DFT results

- α-cristobalite SiO2(101) with 4.9 single silanols per nm², reaction O-InMe2* + MeNH2 → O-InMe(NHMe)* + CH4 (co-reactant's ligand exchange; following O-H* + InMe3 → O-InMe2* + CH4; the grafted In is bonded to one O and one OH of the surface), 1.63 nm² cell: r2SCAN+rVV10 saddle-point distance R(In···N) of the bond formed in the reaction 2.29 Å, saddle-point distance R(H···O) of the bond formed in the reaction 1.82 Å, saddle-point distance R(H···C) of the bond formed in the reaction 1.33 Å, saddle-point distance R(N···H) of the bond broken in the reaction 1.03 Å, saddle-point distance R(O···H) of the bond broken in the reaction 1.34 Å, saddle-point distance R(In···C) of the bond broken in the reaction 2.38 Å
- F diffusion in Rh toward the stepped (211) surface, the most weakly bound atom of an adsorbed layer of 5.6 F atoms/nm² (4 per cell), with the others left on the surface, from its most stable site up to 2.15 Å deep to that on the surface: BEEF-vdW + harmonic transition-state theory on rescaled rev-vdW-DF2 geometries and vibrations (remark: not checked against measurements; metastable, as a structure with a displaced host atom lies lower; the saddle leads to a state with a displaced host atom; almost no barrier, so only a formal rate) log10 k (k in s⁻¹) at 200 °C 13.0, log10 k (k in s⁻¹) at 300 °C 13.1, log10 k (k in s⁻¹) at 400 °C 13.1
- S on Si's site near the interface of pseudomorphic Si0.75Ge0.25 on Si(001), 2.1 Å into the Si0.75Ge0.25 from interface 1, at a site bonded to 4 Si: HSE06 (remark: one site in one model; this method missed its lab check) effective correlation energy U_eff at charge state +1 0.44 eV
- an O vacancy near the interface of SiO2 on the polar faces of GaN, 1.8 Å into the amorphous SiO2 from interface 2, the N face, (000-1), of GaN against SiO2, total charge +1, reaction: H in the O vacancy → the vacancy + H on a nearby anion: HISS (remark: one path at one site in one model; not checked against measurements) activation energy of the forward reaction 1.58 eV, activation energy of the reverse reaction 1.09 eV, reaction energy ΔE<sub>r</sub> (E<sub>FS</sub> − E<sub>IS</sub>) 0.49 eV
- isolated slab with 6 metal-atom layers built from bulk ferroelectric Pca21 Hf<sub>0.5</sub>Zr<sub>0.5</sub>O<sub>2</sub> in the (010) orientation, polar axis c, Hf and Zr in alternate planes, 2×1 cell, bare, doped with 1 Sr for Hf and 1 O vacancy per 53 Å² cell, dopants in the outermost cation layer: r2SCAN+rVV10 (remark: this method missed its lab check; includes a lasting rearrangement of the host with the dopants in the middle; includes a rearrangement of a face with the dopants in the middle) Sr dopant segregation energy from the center of the film (negative favors segregation) -1.309 eV per Sr
- TaSi<sub>2</sub> in P6<sub>2</sub>22, No. 180, vacancy-assisted hafnium migration, on Ta's site, paired with a vacancy of Ta: RPBE on r2SCAN geometries (remark: not checked against measurements) solute–vacancy binding energy (positive = attractive) 0.10 eV
- W in Im-3m, No. 229, ordered alloy formed by replacing 1 out of every 16 W atoms with Sb, neutral W15Sb cell of symmetry Pm-3m, in tension along [100], other stresses relaxed: r²SCAN transverse strain along [010] at 1% tensile strain -0.3 %, transverse strain along [010] at 2.5% tensile strain -0.8 %, transverse strain along [010] at 5% tensile strain -1.5 %, transverse strain along [010] at 7.5% tensile strain -2.3 %, transverse strain along [010] at 10% tensile strain -3.1 %, transverse strain along [010] at 12.5% tensile strain -3.9 %
- bromellite (BeO), indium hopping between interstitial positions, path: the lowest for long-range travel, charge +1: HSE06 (remark: a rival form or path lies close; not checked against measurements) minimum eigenvalue of ΔP<sub>ij</sub> = P<sub>ij</sub>(saddle) − ⟨P<sub>ij</sub>(ground state)⟩, averaged over orientations, P being the elastic dipole tensor (positive for expansion) -3.0 eV, middle eigenvalue of ΔP = P<sub>saddle</sub> − ⟨P<sub>ground</sub> state⟩, with ⟨ ⟩ the average over orientations (positive for lattice expansion) 2.2 eV, ΔP<sub>max</sub>, largest principal elastic dipole of the transition state after subtracting the orientation-averaged ground-state dipole (positive for dilatation of the crystal) 18.1 eV
- rock salt MgO, interstitial iron atom (Fe<sub>i</sub>), charge +3, 5 unpaired electrons, no free-carrier scattering, 1e20 defects/cm³: PBEsol (partly with r2SCAN force constants) + T-matrix and Boltzmann transport (remark: the same calculation in r2SCAN missed its lab check on dopants that give free carriers; the defect's scattering is probably a little low; leaves out scattering by the defect's spin or reorientation) average phonon-defect relaxation rate 1/τ at 2 THz, force-constant change only 360 ns⁻¹, average phonon-defect relaxation rate 1/τ at 3 THz, force-constant change only 610 ns⁻¹, average phonon-defect relaxation rate 1/τ at 4 THz, force-constant change only 610 ns⁻¹, average phonon-defect relaxation rate 1/τ at 6 THz, force-constant change only 280 ns⁻¹, average phonon-defect relaxation rate 1/τ at 8 THz, force-constant change only 260 ns⁻¹, average phonon-defect relaxation rate 1/τ at 12 THz, force-constant change only 360 ns⁻¹
- a-InZnO (In:Zn = 1:5), O vacancy holding one H (charge 0; as H on metal; the missing O was bonded to 1 In and 3 Zn; nearest metals Zn at 1.9 Å, Zn at 2.2 Å, Zn at 2.2 Å, In at 2.7 Å and Zn at 3.1 Å): HSE06 (remark: not checked against measurements; a learned potential made the glass; it may ionize in a larger cell) ΔE vs. the mean of the q+1 and q−1 charge states (state q never stable if ΔE > 0) 0.29 eV
- Co in Fm-3m, kink in the A step (close-packed, with a square microfacet) on the (111) surface, unreconstructed, from the vicinal (659) surface with kinks 8.6 Å apart and terraces 8.1 Å wide, for the Co atom with 8 neighbours within 2.94 Å: PBEsol displacement u<sub>⊥</sub> from the bulk lattice site (normal to the vicinal plane, positive outwards) -0.08 Å, average change from bulk in the lengths of bonds to neighboring atoms -1.4 %, occupied d-band center relative to the Fermi level -2.02 eV, site-resolved magnetic moment 1.73 μ_B
- amorphous In<sub>2</sub>O<sub>3</sub>, O atom (bonded to 3 In at 2.09 to 2.16 Å) (the higher in coupling of 2 such), defect-free, quenched sample 7: r2SCAN with semicore states (remark: such values missed their lab check; a learned potential made the glass) C_Q(¹⁷O) 6.58 MHz
- diamond cubic Si in Fd-3m, Au on Si's site next to interstitial Si, net spin 0 μB at charge +1 and 1 μB at charge 0: HISS (remark: it has rearranged away from the named sites; one charge is never the lowest (negative U); one vibration describes it poorly; from an extrapolated curve; such values missed their lab check) Huang–Rhys factor on the q = 0 potential energy surface, starting from the q = +1 structure 21
- the reaction Al(CH3)2(Cp)* → Al(CH3)(Cp)* + CH3* on Al-terminated NiAl(100): optB88-vdW//rev-vdW-DF2 (remark: the same calculation in rev-vdW-DF2 missed its lab check; an adsorbate's ring lies on the surface, and has nearly left its metal) E<sub>a</sub> from the adsorbed reactant 0.49 eV
- hydrogen transfer from cyclo[CH<sub>2</sub>CH<sub>2</sub>CH<sub>2</sub>CH<sub>2</sub>CH<sub>2</sub>]* to the Sc/Si-terminated ScSi(010) surface (forming cyclo[CH<sub>2</sub>CH<sub>2</sub>CH<sub>2</sub>CH<sub>2</sub>CH]* + H*, axes c < a < b): harmonic transition-state theory on optB88-vdW//rev-vdW-DF2 (remark: the same calculation in rev-vdW-DF2 missed its lab check on barriers) log10 of the forward rate coefficient in s⁻¹ at 200 °C 3.4, log10 of the forward rate coefficient in s⁻¹ at 300 °C 5.0, log10 of the forward rate coefficient in s⁻¹ at 400 °C 6.2, log10 of the reverse reaction rate per site in s⁻¹ at unit coverages and 300 °C 2.6, common logarithm of the reaction probability per molecule striking the surface from the gas at 300 °C -6.7
- Rh(CH<sub>2</sub>CHCH<sub>2</sub>)(CO)<sub>2</sub>(ads) → Rh(CH<sub>2</sub>CCH<sub>2</sub>)(CO)<sub>2</sub>(ads) + H(ads) on Si-terminated RhSi(011), MnP structure with axes b < a < c, at an Cl precoverage of 7.6 nm⁻², 1.58 nm² cell: rev-vdW-DF2 (remark: this method missed its lab check on clean surfaces' barriers; the layer rearranges into a higher form than its reference, and a lower one may exist; the barrier may be too low, as DFT didn't follow the whole path) E<sub>a</sub> from the adsorbed reactant 1.09 eV, transition-state level on the energy profile, with the gas-phase reactant as zero -0.14 eV, transition-state destabilization relative to the clean surface, both energies referenced to the gas (positive = less stable) 0.87 eV
- zinc-blende ZnSe in F-43m, Cl on Se's site next to N on Se's site, charge 0, Cs symmetry, local vibrational mode: the highest of 4, mainly a stretch of Zn-N: r²SCAN KE(defect N)/KE(mode) 0.91, fractional contribution to the mode kinetic energy from a Zn neighbour 1.92 Å away from the N of the defect 0.07, angle between ⟨100⟩ and the displacement of the defect N atom 27 °
- monoclinic HfO2 in P21/c, N on O's site next to Zr on Hf's site, charge -1, on the O site with 4 Hf at 2.14 to 2.25 Å, atom: Zr with 6 O at 2.06 to 2.28 Å and 1 N at 2.17 Å, part of the defect: HSE06 ΔSCF on r2SCAN geometries (remark: such values missed their lab check, which had only other elements) Zr 3d binding energy minus that of zirconium substituting for hafnium in charge state 0 -0.72 eV
- bare (111)-oriented gold surface, ordered monolayer of the carboxylic acid C12H24O3 (R-COOH → RCOO* + ½ H2, R = 11-hydroxyundecyl): BEEF-vdW on rev-vdW-DF2 geometries (remark: this kind of calculation missed its lab check; without the herringbone reconstruction) SAM packing density with the lowest energy per adsorbate (3.92 vs 4.58 vs 5.49) 4.58 molecules/nm²
- a-GaZnO (Ga:Zn = 2:1), Ga atom (bonded to 4 O; to 5 O without the defect; 2.59 Å from the defect) at an O vacancy (charge +2; the missing O was bonded to 3 Ga; nearest metals Ga at 2.1 Å, Ga at 2.1 Å, Ga at 2.6 Å, Ga at 2.8 Å and Zn at 2.9 Å): HSE06 on r2SCAN geometries (remark: such values missed their lab check; a learned potential made the glass) C_Q(⁷¹Ga) 14.7 MHz
- C in Fd-3m, As on C's site next to Be on C's site, charge 0, spin 1/2, about C3v symmetry, nucleus: C with 4 C at 1.52 to 1.55 Å, 2.71 Å from the atom with the most spin, mean of 3 alike: PBEsol on HSE06 geometries A<sub>iso</sub>(¹³C) 6.74 MHz, b(¹³C) (where A∥ = a + 2b) 2.03 MHz, atomic spin population (Voronoi partitioning) 0.015 electrons
- amorphous multicomponent oxide with In, Ga and Zn cations in a mole ratio of 2:1:1, Zn atom (neighbours O at 1.87, 1.87 and 1.99 Å; nearest metal Zn at 2.86 Å; 2.24 Å from the defect) at an O vacancy (charge +2; the missing O was bonded to 1 In, 2 Ga and 1 Zn; nearest metals In at 1.9 Å, Ga at 2.2 Å, Zn at 2.2 Å, Ga at 2.3 Å and Zn at 2.9 Å): HSE06 ΔSCF on r2SCAN geometries (remark: not checked against measurements; a learned potential made the glass; without the cell's charged background, about 0.2 eV higher per unit of positive charge) zinc 2p core-level binding energy minus its mean value in the film without defects 1.06 eV
- beryllium-doped SiGe (F-43m) with a dopant concentration of 3.7×10²⁰ atoms/cm³ (1.56% of the silicon replaced), ordered alloy, periodic array of neutral dopants, at the undoped r2SCAN lattice: r²SCAN (remark: not checked against measurements) SOC correction to E<sub>V</sub> − E<sub>F</sub> in a rigid-band model of the pristine host at equal hole density 0.055 eV
- prereaction complex for gas-phase formation of MoO(NH<sub>2</sub>)<sub>4</sub> and HCl from MoO(NH<sub>2</sub>)<sub>3</sub>Cl and NH<sub>3</sub> by protonolysis, singlet: PW6B95-D3(BJ)//ωB97X-D3(BJ) (remark: not checked against measurements) enthalpy at 298 K with respect to the infinitely separated reactants -29.9 kJ/mol